Computed values

We ran RPA+rSE@PBEsol//r2SCAN+rVV10 on CO/H/Si₀.₅Ge₀.₅(100)-(2×1) with 1 ML H, i.e. one H per surface dimer atom (coverage 0.82 per nm², intact) (remark: not checked against measurements; probably bound too strongly, as single excitations are large; one random arrangement of the alloy; at best metastable, as a reacted form is lower in r2SCAN+rVV10) and found that its binding energy to the surface (negative if bound) is -0.14 eV.
When single-layer GaSe covered by an antiparallel SnSe₂ monolayer in the AbbA BaC arrangement (sites lettered from the bottom, anions in capitals, strained to a common lattice) is calculated with r2SCAN+rVV10 (remark: not checked against measurements), the vacuum-aligned VBM (upper-side vacuum as zero, at 0.21 of the Γ-to-K path) is -5.966 eV, the layer 1 character of the valence-band maximum (bottom layer = 1) is 87 %, the layer 2 character of the valence-band maximum (bottom layer = 1) is 13 %, the conduction band minimum at M relative to the top vacuum level is -5.220 eV, the layer 1 contribution to the CBM (layers counted from the bottom) is 3 % and the layer 2 contribution to the CBM (layers counted from the bottom) is 97 %.
We ran rev-vdW-DF2 on solid Ti(dme)Cl4 (molecular crystal, space group I-42d, 4 formula units per primitive cell) (remark: this method missed its lab check on differences between like compounds; this functional's sublimation energies depend on the pseudopotentials) and found that its static sublimation energy without vibrational contributions is 120.3 kJ mol⁻¹, its ΔH_sub(298 K) estimated as ΔE_static − 2RT is 115.4 kJ mol⁻¹, its rigid-molecule static sublimation energy (in-crystal molecular geometry) is 128.6 kJ mol⁻¹ and its energy change upon gas-phase geometry optimization of a molecule extracted from the crystal is -8.2 kJ mol⁻¹.
When a single gas-phase pair of neutral Tc and Os atoms (lowest electronic state found, classical scattering by the repulsive part of the potential, Tc striking Os at rest, by laboratory energy) is calculated with scalar-relativistic r2SCAN (remark: not checked against measurements), the nuclear stopping cross-section ε_n at an incident energy of 151 eV is 322 eV Å², the nuclear stopping cross-section ε_n at an incident energy of 454 eV is 665 eV Å², the nuclear stopping cross-section ε_n at an incident energy of 1515 eV is 1330 eV Å² and the nuclear stopping cross-section ε_n at an incident energy of 4544 eV is 2250 eV Å².